Computed values

1. BN* → B* + N* on Ir(111): rev-vdW-DF2 breaking B-N bond distance at the TS 2.23 Å, magnitude of the imaginary vibrational wavenumber at the saddle point, slab kept rigid 280 1/cm, q_Bader(ads) at the TS -0.18 e, ZPE correction to the forward barrier -0.03 eV
2. amorphous In-Ga-Zn-O (In:Ga:Zn = 2:1:1), Zn atom (bonded to 4 O; 2.56 Å from the defect) at interstitial H (charge +1; as a hydroxyl; nearest metals Ga at 2.5 Å, Zn at 2.6 Å, In at 2.7 Å, Zn at 2.8 Å and In at 3.0 Å): r2SCAN (remark: such values missed their lab check; a learned potential made the glass; includes a lasting rearrangement of the glass) ⁶⁷Zn quadrupolar coupling constant C_Q 31.6 MHz, asymmetry parameter of the nuclear quadrupole interaction 0.48